Calculated properties

crystal	symmetry	case	theory	remark	incompressibility [GPa]
W6MoTa	R-3m	superlattice with a 1 + 1 repeat	DFT (PBE)	-	286
ordered Al0.5Ga0.5P0.5Sb0.5	Pm	superlattice with a 1 + 1 repeat	PET-OMat-S (machine-learned potential)	-	57
WMoP2SbAs	Cm	1 + 1 superlattice	MACE-MPA-0 (machine-learned potential)	-	145
FeScBi2O6	R3	superlattice with a 1 + 1 repeat	SevenNet-l3i5 (machine-learned potential)	-	103
ordered GaAl0.5In0.5O3	Cm	superlattice with a 1 + 1 repeat	SevenNet-l3i5 (machine-learned potential)	-	146
ordered Na0.5Li0.5Ti2O3	P-3m1	superlattice with a 1 + 1 repeat	SevenNet-l3i5 (machine-learned potential)	-	126
NbZrCN	P4/nmm	superlattice with a 2 + 2 repeat	MACE-MPA-0 (machine-learned potential)	-	289
Rh2Pt3CoFe2	Pmm2	-	SevenNet-0 (machine-learned potential)	-	203
Y2TaNbO8	P1	1 + 1 superlattice	MACE-MPA-0 (machine-learned potential)	-	145
SnGeSi4	I-4m2	superlattice with a 1 + 1 repeat	GFN1-xTB (tight binding)	-	78
Ni2PdMn	I-4m2	-	MACE-MPA-0 (machine-learned potential)	not the ground state	158
PdNiPt2Ge4	P2_1	superlattice with a 2 + 2 repeat	SevenNet-l3i5 (machine-learned potential)	-	128
BaSrO4	C2/m	2 + 2 superlattice	SevenNet-0 (machine-learned potential)	-	49
LaYCF	R-3m	2 + 2 superlattice	PET-MAD-S 1.6 (machine-learned potential)	-	73
SnIn3PdCuAu2	Pm	superlattice with a 2 + 2 repeat	PET-OMAD-S (machine-learned potential)	-	86
ordered KSn0.5Ge0.5Sb	P3m1	superlattice with a 1 + 1 repeat	PET-OMAD-S (machine-learned potential)	-	23